DFT results

tetragonal ordered Ta₀.₅Nb₀.₅W in P4/mmm
functional: PBEsol
volume: 16.5 Å³ per atom

orthorhombic ordered GaP₀.₄As₀.₂Sb₀.₄ in Imm2
functional: HISS
mean electron effective mass: 0.11 electron masses

orthorhombic Ca₂Ir₄ZnGe₃ in C222, silicon substitutional on germanium (5-fold site), 1 in 9
functional: r²SCAN
lattice constant a: 5.895 Å
lattice constant b: 5.897 Å
lattice constant c: 10.19 Å
mean distance from the doped site to its 5 nearest neighbours: 2.387 Å
change in volume per atom: -0.631 %

tetragonal Ti₂NbAl₉ in I4/mmm, hafnium substitutional on titanium, 1 in 8
functional: AM05
density of states within about 0.4 eV of the Fermi level: 0.346 states/eV per atom

Ca2NiC2 in P-3m1, neutral Ni vacancy, 30-atom cell
functional: rev-vdW-DF2
density of states within about 0.4 eV of the Fermi level: 0.551 states/eV per atom

orthorhombic ordered Ta₀.₅Nb₀.₅Rh₃Co₃Al in Imm2
functional: r²SCAN+rVV10
volume: 12.7 Å³ per atom

rhombohedral Ba₂AuO₂F in R3̄m
functional: PBEsol
shear modulus (Hill average): 11.00 GPa
Young's modulus (Hill average): 30.63 GPa
elastic constant C11: 79.60 GPa
elastic constant C12: 56.73 GPa
elastic constant C13: 38.59 GPa
elastic constant C33: 43.14 GPa

rhombohedral KLaSSe in R3m, (112̄0) face, 8.6 Å film
functional: HSE06
electron affinity: 1.77 eV

trigonal Ba₃TiSn₂O₉ in P3̄m1, lead substitutional on tin, 1 in 4
functional: HSE06
theoretical widest gap near the Fermi level: 3.260 eV
theoretical gap between filled and empty levels: 3.260 eV

tetragonal Ti₅Se₄ in I4/m, niobium substitutional on titanium (7-fold site), 1 in 15
functional: r²SCAN+SOC
density of states within about 0.4 eV of the Fermi level: 0.689 states/eV per atom

Zr2BiAs in P63/mmc, Mg substituting for Bi, 1 in 8
functional: HISS
density of states within about 0.4 eV of the Fermi level: 0.325 states/eV per atom

MoAl12 in Im-3, neutral Al-on-Mo antisite, 52-atom cell, Mo-rich
functional: r²SCAN
formation energy: 2.37 eV

hexagonal Ti₂TaCu₆ in P6/mmm, (101̄0) face, 12.6 Å film
functional: EAM (force field)
surface energy: 1.46 J/m²

tetragonal Cs₂RbIn₉ in I4̄m2
functional: PET-MAD-S 1.6 (machine-learned potential)
shear modulus (Hill average): 14.01 GPa
Young's modulus (Hill average): 35.52 GPa
elastic constant C11: 46.60 GPa
elastic constant C12: 12.91 GPa
elastic constant C13: 14.78 GPa
elastic constant C33: 51.30 GPa

orthorhombic Ba₂CuGa₇ in Cmm2, cadmium substitutional on gallium (site 2 of 5), 1 in 21
functional: AM05
remark: doubtful
density of states within about 0.4 eV of the Fermi level: 0.362 states/eV per atom

rhombohedral Ba₂LaTaO₆ in R3̄, cobalt substitutional on tantalum, 1 in 4
functional: SOGGA
net spin moment of the cell: 2.001 μB
largest spin moment on one atom: 1.356 μB